Calculated properties

Compound & Symmetry & Case & Functional & Remark & Result \\
\hline
Ba2MnB2O6 & C2/m, no. 12 & - & HISS & not the ground state & calculated VBM–CBM gap 5.51 eV \\
V5Al & C2/m, no. 12 & Ta dopant on a vanadium site (site 2 of 3), 1 in 20 & HSE & - & substitution energy 0.29 eV \\